DFT-PBEsol run on Rh5PtAl6 (#65), neutral Al vacancy (V_Al) (next to 6 Al, 2 Pt and 6 Rh), 36-atom cell finished: mean density of states in a window of roughly ±0.4 eV centred on E_F = 0.282 states/eV per atom
HSE03 run on Ca2IrO4 (#65) finished: mean density of states in a window of roughly ±0.4 eV centred on E_F = 0.333 states/eV per atom
MS-B86bl run on MgSc2Ru4Al (#123) finished: mean density of states in a window of roughly ±0.4 eV centred on E_F = 0.972 states/eV per atom
DFT-r2SCAN run on Sr2Ca2In2N (#141) finished: mean density of states in a window of roughly ±0.4 eV centred on E_F = 0.369 states/eV per atom
DFT (LDA) run on A-site-ordered perovskite NaCu3V4O12, Cd dopant on a Cu site (Cd_Cu), 1 in 6 (remark: doubtful: the cells may differ in a second way, such as a distortion that only some of them made, so their differences needn't come from the stated change) finished: mean density of states in a window of roughly ±0.4 eV centred on E_F = 0.302 states/eV per atom
HSE06+D3(BJ) run on TaNb2MoS8 (#187), Sb dopant on a Ta site (Sb_Ta), 1 in 4 finished: mean density of states in a window of roughly ±0.4 eV centred on E_F = 0.203 states/eV per atom, spin polarization P close to the Fermi level = -42.42 %, largest local magnetic moment (spin contribution) = 0.629 μB
DFT-PBEsol run on luzonite Cu3AsS4, Ge dopant on a Cu site (Ge_Cu) (site 1 of 2), 1 in 12 finished: mean density of states in a window of roughly ±0.4 eV centred on E_F = 0.330 states/eV per atom
r2SCAN+SOC run on Mg3La4Co2 (P2/m) finished: mean density of states in a window of roughly ±0.4 eV centred on E_F = 0.874 states/eV per atom
r2SCAN-L run on AgTeF6 (#225), neutral F interstitial (F_i), 32-atom cell finished: mean density of states in a window of roughly ±0.4 eV centred on E_F = 0.397 states/eV per atom
DFT (LDA) run on Y2Pt3PdGa4 (#21), Ge dopant on a Ga site (Ge_Ga) (site 2 of 3), 1 in 12 finished: mean density of states in a window of roughly ±0.4 eV centred on E_F = 0.526 states/eV per atom
r2SCAN+SOC run on Ti2VMoC4 (#160), Hf dopant on a Ti site (Hf_Ti) (site 1 of 2), 1 in 8 (remark: doubtful: the cells may differ in a second way, such as a distortion that only some of them made, so their differences needn't come from the stated change) finished: mean density of states in a window of roughly ±0.4 eV centred on E_F = 0.345 states/eV per atom
DFT-r2SCAN run on Ag5InSn (#123), neutral Sn vacancy (V_Sn), 28-atom cell (remark: doubtful) finished: mean density of states in a window of roughly ±0.4 eV centred on E_F = 0.349 states/eV per atom